At the DFT (PBEsol) level, SrTiO₃ perovskite ((111) film at 0% biaxial strain, space group Cc, pseudocubic axes a ≤ b ≤ c, single domain at 0 K and fixed strain) (remark: the same calculation in r2SCAN+rVV10 missed its lab check; functionals disagree over twofold along one direction; functionals disagree on whether it's polar; the cell is polar, so this may be a frozen ferroelectric's response; its symmetry isn't settled; omits the quantum motion that keeps real SrTiO3 non-polar) shows a minimum eigenvalue of the total (electronic + ionic) dielectric tensor of 161, an intermediate principal component of the diagonalized static dielectric tensor of 351 and a largest principal component of the total (electronic + ionic) static dielectric tensor of 396.
According to DFT (LDA), TiO₂ in the rutile structure ((111) film clamped to the lattice of WO2, space group C2/c, the ideal rutile cell's axes a ≤ b, single domain at 0 K and fixed strain) (remark: the same calculation in r2SCAN+rVV10 missed its lab check; undoped rutile TiO2 comes out much too soft) has a minimum eigenvalue of the total (electronic + ionic) dielectric tensor of 41.4, an intermediate principal component of the diagonalized static dielectric tensor of 76.8 and a largest principal component of the total (electronic + ionic) static dielectric tensor of 135.
According to r2SCAN+rVV10 with PBEsol's Born charges and ε∞, Y-substituted perovskite CaTiO₃ (1 Y_Ti + 1 H_i per 8 f.u.) (most stable configuration found, fully relaxed, P1 symmetry, pseudocubic a ≤ b ≤ c, clamped single-domain values at 0 K) (remark: this method missed its lab check; the cell is polar, so this may be a frozen ferroelectric's response; r2SCAN+rVV10 overestimates undoped CaTiO3's permittivity) has a minimum eigenvalue of the total (electronic + ionic) dielectric tensor of 34.2, an intermediate principal component of the diagonalized static dielectric tensor of 54.0 and a largest principal component of the total (electronic + ionic) static dielectric tensor of 136.
At the DFT (LDA) level, rutile TiO2 with 2 Zn for Ti and 4 Ta for Ti in 12 formula units (lowest arrangement found, stress-free, space group Cmm2, the ideal rutile cell's axes a ≤ b, single domain at 0 K and fixed strain) (remark: the same calculation in r2SCAN+rVV10 missed its lab check; undoped rutile TiO2 comes out much too soft) shows a minimum eigenvalue of the total (electronic + ionic) dielectric tensor of 48.6, an intermediate principal component of the diagonalized static dielectric tensor of 49.1 and a largest principal component of the total (electronic + ionic) static dielectric tensor of 96.4.
At the r2SCAN+rVV10 with PBEsol's Born charges and ε∞ level, a periodic (110) heterostructure of rutile-structured TiO₂ and HfO₂ (1 and 3 cation planes in turn, stress-free, space group Pm, the ideal rutile cell's axes a ≤ b, single domain at 0 K and fixed strain) (remark: this method missed its lab check; the cell is polar, so this may be a frozen ferroelectric's response; undoped rutile TiO2 comes out much too soft) shows a minimum eigenvalue of the total (electronic + ionic) dielectric tensor of 28.2, an intermediate principal component of the diagonalized static dielectric tensor of 29.5 and a largest principal component of the total (electronic + ionic) static dielectric tensor of 32.6.
At the DFT (LDA) level, a rutile cell of 12 TiO₂ formula units with 2 Ti replaced with Al and 1 O atom removed (lowest arrangement found, stress-free, space group Pm, the ideal rutile cell's axes a ≤ b, single domain at 0 K and fixed strain) (remark: the same calculation in r2SCAN+rVV10 missed its lab check; a very soft mode makes the permittivity uncertain along one axis; the cell is polar, so this may be a frozen ferroelectric's response; undoped rutile TiO2 comes out much too soft) shows a minimum eigenvalue of the total (electronic + ionic) dielectric tensor of 58.2, an intermediate principal component of the diagonalized static dielectric tensor of 86.6 and a largest principal component of the total (electronic + ionic) static dielectric tensor of 438.
According to DFT (PBEsol), SrHfO₃ perovskite ((111) film at 0% biaxial strain, space group Pnma, pseudocubic axes a ≤ b ≤ c, single domain at 0 K and fixed strain) (remark: not checked against measurements) has a minimum eigenvalue of the total (electronic + ionic) dielectric tensor of 28.0, an intermediate principal component of the diagonalized static dielectric tensor of 31.3 and a largest principal component of the total (electronic + ionic) static dielectric tensor of 31.6.
According to DFT (LDA), (Be, Ta) co-doped rutile TiO₂ with 1 Be and 2 Ta on Ti sites in 8 formula units (lowest-energy config. found, zero-stress cell, s.g. Cm, ideal-rutile axes a ≤ b, monodomain, const. strain, 0 K) (remark: the same calculation in r2SCAN+rVV10 missed its lab check; the rutile cell is partly reconstructed; the cell is polar, so this may be a frozen ferroelectric's response; undoped rutile TiO2 comes out much too soft) has a minimum eigenvalue of the total (electronic + ionic) dielectric tensor of 51.6, an intermediate principal component of the diagonalized static dielectric tensor of 51.7 and a largest principal component of the total (electronic + ionic) static dielectric tensor of 104.